First-principles data

With ωB97M-V/SMD//B3LYP-D4 with no outer waters, we obtain for [Co(C₃H₃NS)(H₂O)₅]²⁺ in aqueous solution (octahedral, quartet, ligand bound by 1 ring N; ligand, in any protonation state: thiazole) a HOMO energy level (E_HOMO) of -9.835 eV, an energy of the lowest unoccupied molecular orbital (which may be diffuse) of 0.385 eV, an implicit solvation energy of -847.4 kJ/mol and an electric dipole moment μ (centre-of-mass origin) of 14.01 D. Calculations on aqueous C6H9NO6 (singlet, protonated at amine N and carboxyl O ×2; ligand, in any protonation state: nitrilotriacetate) with ωB97M-V/SMD//B3LYP-D4 with no outer waters yield a HOMO energy level (E_HOMO) of -10.055 eV, an energy of the lowest unoccupied molecular orbital (which may be diffuse) of 0.799 eV, an implicit solvation energy of -207.7 kJ/mol and a molecular electric dipole moment of 18.08 D. With ωB97M-V/SMD//B3LYP-D4 with no outer waters, we obtain for [MoO₃F(OH)]²⁻(aq) (distorted trigonal bipyramidal, singlet) a HOMO energy level (E_HOMO) of -9.739 eV, an energy of the lowest unoccupied molecular orbital (which may be diffuse) of 0.994 eV, an implicit solvation energy of -905.9 kJ/mol and an electric dipole moment μ (centre-of-mass origin) of 1.94 D. Calculations on [Ni(C₆H₁₂NO₄)(H₂O)₂]⁺ dissolved in water (octahedral, triplet, ligand bound by 2 alcohol OH, 1 amine N and 1 carboxyl O, protonated at coordinated alcohol O ×2; ligand, in any protonation state: bicinate) with ωB97M-V/SMD//B3LYP-D4 with no outer waters yield a HOMO energy level (E_HOMO) of -9.412 eV, an energy of the lowest unoccupied molecular orbital (which may be diffuse) of 0.598 eV, an implicit solvation energy of -363.3 kJ/mol and an electric dipole moment μ (centre-of-mass origin) of 15.04 D. With ωB97M-V/SMD//B3LYP-D4 with no outer waters, we obtain for aqueous [TeCl(OH)3(H2O)2] (distorted octahedral, singlet) a HOMO energy level (E_HOMO) of -9.665 eV, an energy of the lowest unoccupied molecular orbital (which may be diffuse) of 0.458 eV, an implicit solvation energy of -150.6 kJ/mol and a molecular electric dipole moment of 12.05 D. With ωB97M-V/SMD//B3LYP-D4 with no outer waters, we obtain for the [Cd(SO₄)(H₂O)₅] species in an aqueous medium (octahedral, singlet, ligand bound by 1 sulfuryl O; ligand, in any protonation state: sulfate) a HOMO energy level (E_HOMO) of -9.841 eV, an energy of the lowest unoccupied molecular orbital (which may be diffuse) of 0.380 eV, an implicit solvation energy of -339.1 kJ/mol and a molecular electric dipole moment of 26.02 D. With ωB97M-V/SMD//B3LYP-D4 with no outer waters, we obtain for the [RuO₃(OH)(H₂O)] species in an aqueous medium (trigonal bipyramidal, doublet) a HOMO energy level (E_HOMO) of -10.285 eV, an energy of the lowest unoccupied molecular orbital (which may be diffuse) of -2.412 eV, an implicit solvation energy of -78.2 kJ/mol and a molecular electric dipole moment of 5.15 D. Calculations on [WO₂(C₂H₃O₂)(OH)₃]²⁻(aq) (distorted octahedral, singlet, ligand bound by 1 carboxyl O; ligand, in any protonation state: acetate) with ωB97M-V/SMD//B3LYP-D4 with no outer waters yield a HOMO energy level (E_HOMO) of -9.807 eV, an energy of the lowest unoccupied molecular orbital (which may be diffuse) of 1.018 eV, an implicit solvation energy of -868.0 kJ/mol and an electric dipole moment μ (centre-of-mass origin) of 7.16 D. Calculations on [Pb(NO₃)(H₂O)₄]⁺ dissolved in water (roughly square pyramidal, singlet, ligand bound by 1 O; ligand, in any protonation state: nitrate) with ωB97M-V/SMD//B3LYP-D4 with no outer waters yield a HOMO energy level (E_HOMO) of -10.443 eV, an energy of the lowest unoccupied molecular orbital (which may be diffuse) of 0.472 eV, an implicit solvation energy of -396.6 kJ/mol and an electric dipole moment μ (centre-of-mass origin) of 12.21 D. Calculations on [Fe(OH)₄]− in water (tetrahedral, sextet) with ωB97M-V/SMD//B3LYP-D4 with no outer waters yield a HOMO energy level (E_HOMO) of -9.892 eV, an energy of the lowest unoccupied molecular orbital (which may be diffuse) of 0.549 eV, an implicit solvation energy of -297.2 kJ/mol and an electric dipole moment μ (centre-of-mass origin) of 0.10 D. Calculations on [Cu(C₃H₃NS)(H₂O)₃]⁺ dissolved in water (distorted tetrahedral, singlet, ligand bound by 1 ring N; ligand, in any protonation state: thiazole) with ωB97M-V/SMD//B3LYP-D4 with no outer waters yield a HOMO energy level (E_HOMO) of -8.563 eV, an energy of the lowest unoccupied molecular orbital (which may be diffuse) of 0.498 eV, an implicit solvation energy of -246.7 kJ/mol and an electric dipole moment μ (centre-of-mass origin) of 4.84 D. Calculations on [HfCl₄(OH)₂]²⁻(aq) (octahedral structure, 2S + 1 = 1) with ωB97M-V/SMD//B3LYP-D4 with no outer waters yield a HOMO energy level (E_HOMO) of -9.482 eV, an energy of the lowest unoccupied molecular orbital (which may be diffuse) of 0.679 eV, an implicit solvation energy of -721.0 kJ/mol and an electric dipole moment μ (centre-of-mass origin) of 2.23 D. With ωB97M-V/SMD//B3LYP-D4 with no outer waters, we obtain for C₂H₅NO₂ in water (singlet, protonated at O on N and amide N; ligand, in any protonation state: acetohydroxamate) a HOMO energy level (E_HOMO) of -9.437 eV, an energy of the lowest unoccupied molecular orbital (which may be diffuse) of 1.103 eV, an implicit solvation energy of -39.8 kJ/mol and a molecular electric dipole moment of 4.94 D. With ωB97M-V/SMD//B3LYP-D4 with no outer waters, we obtain for aqueous [Cr(C2O4)(H2O)4]⁺ (octahedral, quartet, ligand bound by 2 carboxyl O; ligand, in any protonation state: oxalate) a HOMO energy level (E_HOMO) of -10.155 eV, an energy of the lowest unoccupied molecular orbital (which may be diffuse) of 0.090 eV, an implicit solvation energy of -563.8 kJ/mol and an electric dipole moment μ (centre-of-mass origin) of 29.07 D. Calculations on the [Ni(H₂P₂O₇)(H₂O)₅] species in an aqueous medium (octahedral, triplet, ligand bound by 1 phosphoryl O, protonated at phosphoryl O ×2; ligand, in any protonation state: pyrophosphate) with ωB97M-V/SMD//B3LYP-D4 with no outer waters yield a HOMO energy level (E_HOMO) of -10.527 eV, an energy of the lowest unoccupied molecular orbital (which may be diffuse) of 0.536 eV, an implicit solvation energy of -234.8 kJ/mol and a molecular electric dipole moment of 16.88 D. Calculations on [Co(C₃H₄N₂)(OH)(H₂O)₄]²⁺ in aqueous solution (octahedral, singlet, ligand bound by 1 ring N, protonated at ring N; ligand, in any protonation state: pyrazole) with ωB97M-V/SMD//B3LYP-D4 with no outer waters yield a HOMO energy level (E_HOMO) of -10.060 eV, an energy of the lowest unoccupied molecular orbital (which may be diffuse) of -0.581 eV, an implicit solvation energy of -875.1 kJ/mol and an electric dipole moment μ (centre-of-mass origin) of 7.04 D.